Computed values

At the r²SCAN level, C-on-Si substitution near the SiO2/4H-SiC interface in polar-face model 3 (5.1 Å into amorphous SiO2 from interface 1 (Si face, (0001), of 4H-SiC), site bonded to 4 O) (remark: one site in one model; one charge is only metastable; the same calculation in HSE06 missed its lab check) shows an ε(0/-1) − E_VBM, 4H-SiC of 2.90 eV.
At the TASK level, the C interstitial near the Al2O3/4H-SiC(0001) interface (1.1 Å into amorphous Al2O3 from interface 1 (Si face, (0001), of 4H-SiC), bonded to 1 Al + 2 O at charge +2 and to 3 Al + 1 O at charge -2) (remark: one site in one model; includes a wider rearrangement of the stack; the defect moves or rebonds away from this site; not converged with the cell's size; its depth differs with its charge; the same calculation in HSE06 missed its lab check) shows an ε(0/-2) − E_VBM, 4H-SiC of 2.23 eV.